According to r2SCAN, PtCo8 (space group I4/mmm, no. 139) has a magnetic moment of 1.70 μB per atom.
At the SOGGA level, Mn2NiPdAl4 (space group Pmmm, no. 47) shows a magnetic moment of 0.50 μB per atom.
At the rMGGAC level, CsFeO6I (space group P312, no. 149) (under 5 GPa pressure) shows a magnetic moment of 0.22 μB per atom.
At the TPSSh level, MnZn3Te4 (space group R3m, no. 160) (up-up-down magnetic order) shows a magnetic moment of 0.21 μB per atom.
At the r2SCAN level, CoCu3Pt4 (space group P4/mmm) (on the lattice of CoCu3Al4) shows a magnetic moment of 0.38 μB per atom.
When Mn3Ga (cubic D0_3, Fm-3m) is measured, the saturation moment per atom is 0.133 μB (film, 300 K, on V-buffered MgO, possible atomic disorder). According to r2SCAN, cubic Mn3Ga (space group Fm-3m, no. 225) (under 6 GPa pressure) has a magnetic moment of 0.00 μB per atom.
At the HSEsol level, SrMnSn (space group P4/nmm, no. 129) (under 2 GPa pressure) shows a magnetic moment of 0.00 μB per atom.
According to HSE06, NdPd2Sn2 (space group I4/mmm) (on the lattice of NdPd2Ge2) (remark: doubtful: the cell isn't fully relaxed) has a magnetic moment of 0.62 μB per atom.